We ran r²SCAN on SrY2InO (space group P4/mmm, #123) and found that its electrons per atom (filled shells, Y 4d) is 2.0, its band centre from the Fermi level (filled shells, Y 4d) is -2.20 eV, its electrons per atom (filled shells, In 5s) is 1.3, its band centre from the Fermi level (filled shells, In 5s) is -5.83 eV, its electrons per atom (filled shells, In 5p) is 2.9 and its band centre from the Fermi level (filled shells, In 5p) is -1.76 eV. When V3Mo3B4 (space group Amm2, #38) is calculated with r²SCAN, the elastic constant (C11) is 553 GPa, the elastic constant (C12) is 169 GPa, the elastic constant (C13) is 168 GPa, the elastic constant (C22) is 563 GPa, the elastic constant (C23) is 174 GPa and the elastic constant (C33) is 546 GPa. When Ca2Mg (space group P4/mmm, #123) is calculated with r²SCAN, the mean Bader basin volume (Ca) is 26.9 Å³ and the mean Bader basin volume (Mg) is 52.2 Å³. We ran r²SCAN on FePt2Zn (space group P4/mmm, #123) and found that its theoretical band gap is 0.0 eV.